{"formula": "ScAl3C3", "sg": "P63/mmc", "case": "Al on C's site, site 4f at 1/3 2/3 0.09", "xc": "r2SCAN with HSE06 band edges", "remark": "further charges may be stable", "E(0/-1) - E_VBM [eV]": 0.71, "E_CBM - E(0/-1) [eV]": 0.03}
{"formula": "CsSbP2O8", "sg": "P-3", "case": "(10-10) surface plane, outermost layer O (out of PO2), subsurface PO (out of PO2) and O, from the bulk band edges", "xc": "hybrid DFT (HSE06)", "electron affinity [eV]": 4.03}